First-principles data

* Ta2Nb2Ni5 in Immm: SCAN+rVV10 (remark: doubtful: it includes the strain energy of another functional's geometry) energy of formation -0.10 eV per atom
* PbSr4Te5 in I4/mmm, #139: TASK hole mass (harmonic mean over directions) 0.271 m_e
* CH4N2Se in P-421m, #113: LDA volume 12.5 Å³ per atom
* CoAlSe3 in Cmc21, #36, with the lattice vectors of FeCoSe3: mBEEF density of states within about 0.2 eV of the Fermi level 0.151 states/eV per atom